At the r2SCAN+rVV10 level, hexagonal Hf2MnO3 (P-62c) shows a DOS within ~0.4 eV of EF of 0.221 states/eV per atom, a highest spin magnetic moment among all atomic sites of 3.951 Bohr magnetons and a mixing energy relative to HfO and MnO in the P-62m structure of -20.16 meV per atom. According to DFT (r2SCAN), Fe substituting for Ge in Ti5Ge3 (P63/mcm) (1 in 12) has a DOS within ~0.4 eV of EF of 0.748 states/eV per atom. According to DFT (LDA), triclinic Ba3Hf3As2P4 (P-1) has a DOS within ~0.4 eV of EF of 0.224 states/eV per atom. At the LDA (VWN) level, trigonal ZrTiWTe6 (P312) shows a DOS within ~0.4 eV of EF of 0.631 states/eV per atom. According to DFT (r2SCAN), a neutral Sb(Sn) center in tetragonal Sr2SnSb2 (P4/mbm) (cell size N_atoms = 30) has a DOS within ~0.4 eV of EF of 0.510 states/eV per atom. According to HSEsol+SOC, a neutral H(i) center in trigonal Ba3Sc2NbO9 (P-3m1) (cell size N_atoms = 30) has a DOS within ~0.4 eV of EF of 0.335 states/eV per atom. According to r2SCAN+rVV10, tetragonal Ti4Fe3Pd (P4/mmm) (remark: doubtful) has a DOS within ~0.4 eV of EF of 0.723 states/eV per atom, a spin polarisation near the Fermi level of -6.65 % and a highest spin magnetic moment among all atomic sites of 1.994 Bohr magnetons. At the DFT (LDA) level, a neutral V(N) center in hexagonal TaWCN (P-6m2) (cell size N_atoms = 32) shows a DOS within ~0.4 eV of EF of 0.344 states/eV per atom. At the DFT (LDA) level, tetragonal SrCa3Au4 (P4/mmm) shows a DOS within ~0.4 eV of EF of 0.625 states/eV per atom. At the HSE06+D3(BJ) level, a neutral Hf vacancy in HfTiTe4 (P-3m1) (36-atom cell) shows a DOS within ~0.4 eV of EF of 0.348 states/eV per atom. At the DFT (LDA) level, a Re(W) center in tetragonal Ta3W2 (I4/mmm) (substitution level 1/10) shows a DOS within ~0.4 eV of EF of 0.851 states/eV per atom. At the HISS level, a Ta(Ti) center in cubic TiPtCu4 (F-43m) (substitution level 1/4) shows a DOS within ~0.4 eV of EF of 0.273 states/eV per atom. At the OFR2 level, an Al(Pt) center (next to 6 Pt and 6 Rh) in monoclinic Rh5Pt7 (C2/m) (substitution level 1/21) shows a DOS within ~0.4 eV of EF of 1.451 states/eV per atom. At the hybrid DFT (HSE06) level, Ti8Al2C3N3 (P-3m1) shows a DOS within ~0.4 eV of EF of 0.246 states/eV per atom. At the DFT (LDA) level, orthorhombic TiRh2 (Pnma) shows a DOS within ~0.4 eV of EF of 0.613 states/eV per atom. At the DFT (r2SCAN) level, orthorhombic Sr2IrPt3Ge4 (C222) shows a DOS within ~0.4 eV of EF of 0.425 states/eV per atom. At the hybrid DFT (HSE06) level, a neutral V(C) center in Zr2PbC MAX phase (cell size N_atoms = 32) shows a DOS within ~0.4 eV of EF of 0.420 states/eV per atom. According to r2SCAN+SOC, a Hf(Sc) center in rhombohedral SrMgSc2Au4 (R-3m) (substitution level 1/8) has a DOS within ~0.4 eV of EF of 0.536 states/eV per atom. At the HISS level, a neutral V(Zr) center (next to 1 C and 2 O) in orthorhombic Zr4CO (Pnc2) (cell size N_atoms = 24) shows a DOS within ~0.4 eV of EF of 0.463 states/eV per atom. According to DFT (LDA), a neutral Se(S) center (site 5 of 7) in triclinic Nb2W2S7Se (P1) (cell size N_atoms = 24) has a DOS within ~0.4 eV of EF of 0.494 states/eV per atom. According to hybrid DFT (HSE06), Zr substituting for Hf (14-fold site) in Hf2NiCu3Al2 (P3m1) (1 in 8) has a DOS within ~0.4 eV of EF of 0.319 states/eV per atom. According to hybrid DFT (HSE06), a neutral Zr vacancy in ScZrSi (P-62m) (27-atom cell) has a DOS within ~0.4 eV of EF of 0.663 states/eV per atom. According to DFT (r2SCAN), a Cd(Cu) center in beta-PdCu (substitution level 1/16) (remark: doubtful) has a DOS within ~0.4 eV of EF of 0.739 states/eV per atom. At the r2SCAN+D3(BJ) level, a Sb(Te) center (site 2 of 4) in trigonal Hf4ZrSe6Te4 (P3m1) (substitution level 1/12) shows a DOS within ~0.4 eV of EF of 0.188 states/eV per atom.